an O vacancy near the interface of SiO2 on Si0.5Ge0.5(001) strained to Si, 2.7 Å into the amorphous SiO2 from interface 1, at a site bonded to 2 Si | r2SCAN meta-GGA (remark: one site in one model; one charge is only metastable; the same calculation in HSE06 missed its lab check) | transition level above valence band of Si0.5Ge0.5 (+1/0) -3.17 eV